We ran DFT-PBEsol on the (001) facet of SnAgAu2 (Cmcm, no. 63) (4.9 Å thick layer) (remark: doubtful) and found that its density of states within about 0.2 eV of the Fermi level is 0.404 states/eV per atom.
When RuFe7 (P-6m2, no. 187) is calculated with TPSS (remark: doubtful), the density of states within about 0.4 eV of the Fermi level is 1.248 states/eV per atom.
We ran DFT-PBEsol on the (010) facet of ordered In0.5Al0.5N (Cm, no. 8) (8.3 Å thick layer) and found that its calculated band gap is 1.1 eV. Measurements on In0.5Al0.5N (alloy, wurtzite, P63mc) find an optical gap of 2.56 eV (film, sputtered on sapphire, degenerate n-type 10^20-10^21 cm-3, Burstein-Moss shifted).
We ran DFT-PBEsol on half-Heusler SnCuMg and found that its density of states within about 0.4 eV of the Fermi level is 0.327 states/eV per atom.
When the (11-20) facet of WHfN2 (P-6m2, no. 187) (4.4 Å thick layer) is calculated with DFT-r2SCAN (remark: doubtful: it includes the strain energy of another functional's geometry), the surface energy is 2.8 J/m2.
When a 2D sheet of Bi6Te6SeS2 is calculated with DFT-PBE, the ionization energy is 5.4 eV.
When InGa2Al2As5 (Imm2) is calculated with DFT (LDA), the lattice constant a is 4.037 Å, the lattice constant b is 4.041 Å and the lattice constant c is 28.52 Å.
We ran DFT-r2SCAN on a lead-on-yttrium substitution in Ga2InYN4 (I-4, no. 82) (1 out of 4) (remark: doubtful) and found that its calculated widest gap near the Fermi level is 0.842 eV.
We ran DFT-PBEsol on antifluorite dipotassium sulfide and found that its calculated smallest direct gap is 2.562 eV.
When neutral boron on the phosphorus site in B2NP (R3m, no. 160) (52-atom cell, μi = μi(pure element)) is calculated with DFT-PBEsol, the formation energy is 0.5 eV.
When NiPtGeSi (Pmn21) is calculated with DFT-r2SCAN (remark: doubtful: it includes the strain energy of another functional's geometry), the formation energy is -0.5 eV/atom.
When Al2GaScP4 (Pm, no. 6) is calculated with DFT-r2SCAN, the mean distance from Sc to its 4 nearest neighbours is 2.556 Å.
We ran MACE-MPA-0 (machine-learned potential) on a neutral vacancy on the aluminum sublattice in ordered AlAs0.75P0.25 (P-43m, no. 215) (32-atom cell, μi = μi(pure element)) and found that its formation energy is 3.5 eV.
When the (10-10) facet of ScInS3 (P63/mmc, no. 194) (14.4 Å thick layer) is calculated with DFT (LDA), the ionization energy is 5.8 eV.
We ran PET-MAD-S 1.6 (machine-learned potential) on Sn8AuPd (C222, no. 21) and found that its lowest optical phonon at the zone centre (negative if imaginary) is 42.15 cm⁻¹.
We ran DFT-PBEsol on a neutral hydrogen interstitial in PdLi2H4 (I4/mmm, no. 139) (28-atom cell, μi = μi(pure element)) and found that its formation energy is 0.9 eV.
When tin(IV) sulfide (Fd-3m, no. 227) is calculated with HSE06@PBE, the calculated smallest direct gap is 2.152 eV. As measured, SnS2 (CdI2 type (C6), P-3m1) has a smallest direct gap of 2.88 eV (direct transition, optical absorption).
When the (111) facet of silicon (H-capped slab of thickness 6.3 Å) is calculated with rSCAN, the ionization energy is 5.1 eV.
We ran DFT-PBEsol on the (110) facet of NiCo2Fe (P4/mmm, no. 123) (5.2 Å thick layer) and found that its mean distance to the nearest neighbour is 2.411 Å, its distance between the film's outermost nuclei is 3.616 Å and its shortest distance between two atoms is 2.395 Å.
We ran DFT-PBE on ZrHfBa2SO5 (Imma, no. 74) and found that its mean electron effective mass is 0.53 m_e.
When the (100) surface of GaAl2P3 (I-4m2) (5.8 Å film) is calculated with HSE06@PBE, the calculated band gap is 1.2 eV.
We ran DFT (LDA) on a 2D sheet of ordered Cd0.5Hg0.5Cl2 (C2/m, no. 12) (2L) and found that its ionization energy is 7.8 eV.
When a film, in (110) orientation, of nickel (with a thickness of about 9 Å) is calculated with DFT-PBE, the work function is 4.6 eV.
We ran DFT-PBE on a lead-on-aluminum substitution (site 2 of 2) in ordered In0.5Ga0.5AlO3 (R3, no. 146) (1 out of 8) and found that its substitution energy is 6.8 eV.